Simulation summary

With LAK, we obtain for dicobalt silicide (Co2Si) (P6_3/mmc, No. 194) (under 3 GPa pressure) an electronic density of states near the Fermi level (within about 0.2 eV) of 0.702 states/eV per atom.